First-principles data

We ran rev-vdW-DF2 on TaI4 (P-1) and found that its shortest I-Ta distance is 2.672 Å and its shortest Ta-Ta distance is 2.956 Å. When Si on Ga's site next to Zn on Ga's site in InGaZnO4 (P2/m) (Ga and Zn ordered in rows, charge +1, spin 1/2, about C1 symmetry, nucleus: O with 1 Zn at 1.97 Å and 3 In at 2.16 to 2.18 Å, 2.88 Å from the atom with the most spin) is calculated with DD-PBE0 on HSE06 geometries, the isotropic ¹⁷O hyperfine coupling a is -4.28 MHz, the axial ¹⁷O hyperfine coupling b (A∥ = a + 2b) is -6.80 MHz, the quadrupole coupling eQVzz/h of ¹⁷O is -0.43 MHz and the net spin on the atom (in its Voronoi cell) is 0.036 electrons. We ran rev-vdW-DF2 on cyclo[CCCCHCHCH]* → CCHCHCHCC* on Ir(211) (remark: not checked against measurements) and found that its reaction energy (each species adsorbed separately) is -0.30 eV. We ran transition-state theory on optB88-vdW//r2SCAN+rVV10 on the reaction SiMe2(tBu)(NMe2) → SiMe2(tBu)* + NMe2* (SiMe2(tBu)(NMe2) = (tert-butyl)(dimethylamino)dimethylsilane) on clean (111) facet of Cu (0.88 nm² cell, gas at 10 Pa) (remark: r2SCAN+rVV10 missed its lab check on sticking probabilities; the product can fall back, so it assumes a further step that takes 1 s; with estimated vibrations) and found that its log10 of the net rate per site in s⁻¹, ignoring competing reactions (150 °C) is -16.4, its log10 of the net rate per site in s⁻¹, ignoring competing reactions (250 °C) is -13.7, its log10 of the net rate per site in s⁻¹, ignoring competing reactions (350 °C) is -13.2 and its log10 of the net rate per site in s⁻¹, ignoring competing reactions (450 °C) is -13.4. We ran PBEsol + dilute-defect thermodynamics with r2SCAN vibrations on Si vacancy in NiSi (Pnma) (remark: the same calculation in r2SCAN missed its lab check on diffusion in compounds) and found that its log10 of the equilibrium concentration per lattice site at 400 °C (stoichiometric crystal) is -12.2, its log10 of the equilibrium concentration per lattice site at 400 °C (0.2 at.% excess Ni) is -7.0 and its log10 of the equilibrium concentration per lattice site at 400 °C (0.2 at.% excess Si) is -18.3. We ran B2GP-PLYP-D3(BJ)//ωB97X-D3(BJ) on gaseous OsF3 (name: osmium trifluoride) (remark: not checked against measurements) and found that its vertical ionization energy is 10.39 eV, its adiabatic ionization energy is 9.66 eV, its vertical electron affinity is 2.26 eV and its adiabatic electron affinity is 2.62 eV. When the reaction hfac* + O* → CF3C(O)CC(CF3)O* + OH* on Ru(0001) (hfac: hexafluoroacetylacetonate) is calculated with r2SCAN+rVV10//rev-vdW-DF2 (remark: the same calculation in rev-vdW-DF2 missed its lab check; a much lower path may exist), the activation barrier from the separately adsorbed reactants is 2.13 eV. We ran transition-state theory on ωB97M-V//r2SCAN+rVV10 on the reaction Ge2H6(g) + H* → GeH3* + GeH4(g) (exchange with a surface group; the molecule's Ge atom gives one of its own H atoms to the leaving group, and takes the surface's) at a surface Ge atom next to Si on H-terminated Si(001)-(2×1) (2.36 nm² cell) (remark: not checked against measurements) and found that its log10 of the rate constant of crossing the barrier in s⁻¹ (from the adsorbed state, 800 °C) is 5.5 and its log10 of the rate constant of crossing the barrier in s⁻¹ (from the adsorbed state, 1000 °C) is 6.9. We ran HSE06-D3(BJ)//r2SCAN+rVV10 on the reaction 2 As (top layer) → As2(g) + a dimer vacancy (desorption of a group V dimer) at the two atoms of one dimer (bare As and bare As) on clean GaAs(001)-β2(2×4), strained by +3.0% in its plane (the dimer is a top one, 2.71 nm² cell) (remark: not checked against measurements; for the first to leave a perfect terrace) and found that its reaction energy (to the separated products) is 3.92 eV. We ran r²SCAN on the deformation-type intrinsic stacking fault (I2) on (0001) in boron nitride (BN) (P63mc) (repeated every 50 Å) (remark: not checked against measurements; a shift away from the gap comes only from the repetition) and found that its calculated band gap narrowing is -0.043 eV, its valence band edge relative to the perfect crystal's is -0.001 eV and its conduction band edge relative to the perfect crystal's is 0.043 eV. When polar Pca2₁ HfO2 containing Y on 12.5% of cation sites together with compensating O-site vacancies on 3.12% of O sites ((001) film at 0% biaxial strain, one quasi-random Hf28Y4O62 cell, single domain, axis 1 the long one and 3 along the polarization as counted from fluorite) is calculated with GGA-PBEsol (remark: not checked against measurements), the piezoelectric constant e33 is -0.71 C/m², the piezoelectric constant e31 is -0.16 C/m², the piezoelectric constant e32 is -1.00 C/m², the piezoelectric constant e15 is 0.19 C/m² and the piezoelectric constant e24 is 0.67 C/m². When the reaction between surface-bound Al(C2H5) and H that leaves Al and C2H6 adsorbed on an Al3Ta(110) surface terminated by aluminum is calculated with harmonic transition-state theory on RPBE//rev-vdW-DF2 (remark: a lower minimum lies just before the saddle), the log10 of the forward rate constant in s⁻¹ (200 °C, per site at unit coverages) is -1.0, the log10 of the forward rate constant in s⁻¹ (300 °C, per site at unit coverages) is 1.4 and the log10 of the forward rate constant in s⁻¹ (400 °C, per site at unit coverages) is 3.2. We ran transition-state theory on rev-vdW-DF2//r2SCAN+rVV10 on tricarbonyl(cycloheptatriene)molybdenum adsorbed on bare TiSi2 (C54) (001) (1.57 nm² cell) (remark: not checked against measurements; a lower, reacted state exists; includes a rearrangement of the surface; the adsorbed molecule has a nearly broken bond; the slab has a lower form) and found that its Arrhenius activation energy of molecular desorption (250 °C) is 2.97 eV, its log10 of the rate constant of molecular desorption in s⁻¹ (150 °C) is -15.3, its log10 of the rate constant of molecular desorption in s⁻¹ (250 °C) is -8.5, its log10 of the rate constant of molecular desorption in s⁻¹ (350 °C) is -4.0 and its log10 of the rate constant of molecular desorption in s⁻¹ (450 °C) is -0.7. When gaseous InH2(OMe) is calculated with PBE0-D3(BJ), the shortest In-H distance (centre to ligand) is 1.704 Å, the longest In-H distance (centre to ligand) is 1.714 Å, the In-O distance (centre to ligand) is 1.988 Å, the intrinsic atomic orbital charge on the central In is 0.85 e and the Bader charge on the central In is 1.32 e. When Co substituting for Si at the coincidence interface of B20 CoSi(001) with TiN(001) (one antisite atom per 0.77 nm², matched at 4:9 surface cells, rotated by 0°, TiN strained by -2.4% and -2.4%) is calculated with RPBE (remark: not checked against measurements; an idealized interface, with no sites tried inside the TiN; the interface was relaxed in a higher electronic state), the segregation energy from a substitutional site in bulk CoSi (negative if bound) (most stable site) is -1.06 eV. We ran r2SCAN on r2SCAN+rVV10 geometries on adsorbed atomic S on amorphous SiO2 with 4.1 OH per nm² (coverage 0.69 per nm²) (remark: one small patch, and a learned potential made the glass; the surface is metastable, as it has a lower form; a bond of the surface opens) and found that its shift of the vacuum level by the adsorbate (relative to the adsorbate-free surface) is -0.02 eV. When polar orthorhombic (Pca21) ZrO2 with Y on 6.25% of the cation sites and Ta on 6.25% of the cation sites ((001) film at +2% biaxial strain, one quasi-random Zr28Y2Ta2O64 cell, single domain, axis 1 the long one and 3 along the polarization as counted from fluorite) is calculated with GGA-PBEsol (remark: not checked against measurements), the elastic constant C44 is 76 GPa, the elastic constant C55 is 62 GPa and the elastic constant C66 is 93 GPa. When gaseous NbCl2 (name: niobium dichloride) is calculated with ωB97M-V without VV10//ωB97X-D3(BJ) (remark: not checked against measurements), the mean static electronic polarizability is 11.2 Å³. We ran r²SCAN on a free-standing 0.43 nm thick (100) film of NiAl (Pm-3m) (3 atomic layers, both faces Al-terminated) and found that its density of states at the Fermi level is 0.549 states/(eV atom). We ran r²SCAN on the intrinsic stacking fault on (111) in InAs (F-43m) (in a short supercell) and found that its expansion normal to the fault is 0.02 Å. We ran CCSD(T)//ωB97X-D3(BJ) on the gas-phase dissociative electron attachment e⁻ + Hmmp → CH3OCHC(CH3)2OH⁻ + H (parent molecule: 1-methoxy-2-methyl-2-propanol) (remark: not checked against measurements) and found that its thermochemical threshold energy at 0 K is 3.69 eV. We ran PBEsol on r2SCAN geometries on Ge diffusing interstitially in molybdenum disilicide (MoSi2) (I4/mmm) (remark: not checked against measurements; a lower, disordered structure isn't counted) and found that its migration barrier (within the (001) plane) is 0.80 eV and its migration barrier (in all three dimensions) is 2.83 eV. When a Si atom (bonded to 1 H at 1.46 Å and 3 O at 1.60 to 1.63 Å; 4.3 Å into the amorphous SiO2 from the interface) in a stack of SiO2/Si0.75Ge0.25(110) stack with the Si0.75Ge0.25 coherently strained to silicon is calculated with HSE06 ΔSCF (remark: atoms' shifts narrowly missed their lab check; one small model of the interface; the frozen core made Si's shifts 12% too large in test molecules; includes this model's interface dipole), the core-level Si 2p binding-energy shift (relative to the mean line inside the Si0.75Ge0.25) is 3.11 eV. When gaseous SnMe3(NC4H8) (name: trimethyl(pyrrolidino)tin) is calculated with ωB97M-V//ωB97X-D3(BJ) (remark: not checked against measurements; the ion is at best metastable), the adiabatic electron affinity is -0.49 eV and the anion vertical detachment energy is 0.99 eV. When gaseous TaF5(NH3)⁺ (doublet, in loosely held pieces, cation of: amminepentafluorotantalum) is calculated with ωB97X-D3(BJ), the shortest Ta-F distance is 1.836 Å and the Ta-N distance is 4.554 Å. We ran GGA-PBEsol on Mg-doped rutile TiO2 with 1 Mg replacing Ti and 1 O vacancy per 8 formula units (lowest arrangement found, (101) film clamped to the lattice of MoO2, space group P1, the ideal rutile cell's axes, single domain at 0 K and fixed strain) (remark: the same calculation in r2SCAN+rVV10 missed its lab check; for one orientation of the dopants; the cell is polar, so this may be a frozen ferroelectric's response; undoped rutile TiO2 comes out much too soft) and found that its mean static permittivity is 116, its static permittivity normal to the film is 106, its static permittivity along a is 95.6, its static permittivity along b is 72.1 and its static permittivity along c is 180. We ran r²SCAN on Nd-doped layered hexagonal GaN (33.3% of cation sites, layers held flat) (stress-free, one quasi-random Ga32Nd16N48 cell) (remark: not checked against measurements) and found that its lattice constant a is 3.565 Å and its lattice constant c is 5.233 Å. When the gas-phase dissociative electron attachment e⁻ + Si(OH)(OtBu) → Si(OH) + OtBu⁻ is calculated with B2GP-PLYP-D3(BJ)//ωB97X-D3(BJ) (remark: not checked against measurements), the thermochemical threshold energy at 0 K is 3.06 eV. We ran a collision-limit estimate on r2SCAN-D4//PBE0-D3(BJ) on the gas-phase reaction SiMe3(NHEt) → SiMe3 + NHEt (remark: not checked against measurements) and found that its log10 of an upper bound on the high-pressure rate constant in s⁻¹ (200 °C) is -24.0, its log10 of an upper bound on the high-pressure rate constant in s⁻¹ (300 °C) is -16.4 and its log10 of an upper bound on the high-pressure rate constant in s⁻¹ (400 °C) is -11.2. We ran harmonic transition-state theory on rev-vdW-DF2 on surface decomposition of CH3CCH* to CH3CC* + H* on the Si termination of NiSi2(111) (remark: this method missed its lab check on barriers) and found that its log10 of the forward rate constant in s⁻¹ (200 °C) is 0.1, its log10 of the forward rate constant in s⁻¹ (300 °C) is 2.5, its log10 of the forward rate constant in s⁻¹ (400 °C) is 4.2, its log10 of the backward rate constant in s⁻¹ (300 °C, per site at unit coverages) is 7.6 and its log10 of the reaction probability per collision from the gas (300 °C) is -0.3. We ran r2SCAN+rVV10//rev-vdW-DF2 on the reaction Si2H6* → 2 SiH3* on Si-terminated MnP-type RhSi(011) (axes b < a < c) (remark: the same calculation in rev-vdW-DF2 missed its lab check; the barrier may be far too high, as the path may not begin at the reactant's lowest pose; only an estimate, as no saddle converged) and found that its activation barrier from the adsorbed reactant is 0.72 eV and its energy of the transition state relative to the gas-phase reactant is -0.33 eV. We ran ωB97M-V without VV10//ωB97X-D3(BJ) on gaseous NbO2(OH) (name: hydroxodioxoniobium) (remark: not checked against measurements) and found that its mean static electronic polarizability is 6.74 Å³.